Computed values

formula	system	functional	remark	base-10 logarithm of the equilibrium fractional coverage of the intact adsorbate at 250 °C, without reactions
bare ruthenium(0001)	bis(cyclopentadienyl)ruthenium adsorbed on a full inhibitor layer of acetic acid (bound by AcOH → C2H3O2* + ½ H2; 7.6 per nm²), less one molecule per cell,, 1.57 nm² supercell, gas pressure 10 Pa	transition-state theory on rev-vdW-DF2//r2SCAN+rVV10	not checked against measurements; with estimated vibrations	-9.4
methylated a-SiO₂ representing SiOCH, with surface densities of 2.8 nm⁻² for Si-CH₃ and 1.4 nm⁻² for OH	tricarbonyl(trimethylenemethane)ruthenium adsorbed on a full inhibitor layer of (dimethylamino)dimethyl(octyl)silane (bound by SiMe2(nOct)(NMe2) + H* → SiC10H23* + C2H7N; 0.7 per nm²), 1.45 nm² supercell, gas pressure 10 Pa	transition-state theory on ωB97M-V//r2SCAN+rVV10	not checked against measurements; one patch of a glass that a learned potential made; the slab may have a lower form; with estimated vibrations	-8.8
bare W(110)	tetrakis(dimethylamido)zirconium adsorbed on a full inhibitor layer of acetic acid (bound by AcOH → C2H3O2* + ½ H2; 7.4 per nm²), 1.48 nm² cell, gas at 10 Pa	transition-state theory on rev-vdW-DF2//r2SCAN+rVV10	not checked against measurements; with estimated vibrations	-11.0
amorphous Si₃N₄ film surface with NH₂ and NH site densities of 4.3 and 4.3 nm⁻², respectively	thiophene adsorbed, 1.16 nm² supercell, gas pressure 10 Pa	transition-state theory on HSE06-D3(BJ)//r2SCAN+rVV10	not checked against measurements; one patch of a glass that a learned potential made; the slab has a lower form	-5.9
a-Al₂O₃ with an OH site density of 7.2 sites/nm²	H2 adsorbed on a full inhibitor layer of benzenethiol (bound by PhSH + OH* → C6H5S* + H2O; 2.7 per nm²), 1.11 nm² supercell, gas pressure 10 Pa	transition-state theory on optB88-vdW//r2SCAN+rVV10	r2SCAN+rVV10 missed its lab check on layers' densities and losses; includes a surface proton's move; one patch of a glass that a learned potential made; the reference surface relaxed to a lower form; the slab has a lower form	-8.5
amorphous WO3 with 4.1 OH per nm² (a model of tungsten's native oxide)	bis(ethylcyclopentadienyl)ruthenium adsorbed on a full inhibitor layer of (dimethylamino)trimethylsilane (bound by SiMe3(NMe2) + H* → SiC3H9* + C2H7N; 2.7 per nm²), 1.46 nm² cell, gas at 10 Pa	transition-state theory on r2SCAN+rVV10	not checked against measurements; one patch of a glass that a learned potential made; with estimated vibrations	-8.7
pristine TiN(100)	tricarbonyl(2,3-dimethylbutadiene)ruthenium adsorbed on a full inhibitor layer of butylphosphonic acid (bound by BuPO3H2 → PC4H10O3* + ½ H2; 5.6 per nm²), 1.78 nm² supercell, gas pressure 10 Pa	transition-state theory on r2SCAN+rVV10	not checked against measurements; with estimated vibrations	-11.1
a-HfO₂ with an OH site density of 6.7 sites/nm²	H2O adsorbed on a full inhibitor layer of benzenethiol (bound by PhSH + OH* → C6H5S* + H2O; 4.2 per nm²), 1.19 nm² supercell, gas pressure 10 Pa	transition-state theory on ωB97M-V//r2SCAN+rVV10	r2SCAN+rVV10 missed its lab check on layers' densities and losses; one patch of a glass that a learned potential made	-1.8